First-principles data

When Na₂GeN₂ (I4/mmm) is calculated with HSE, the atomic volume is 16.5 A^3/atom.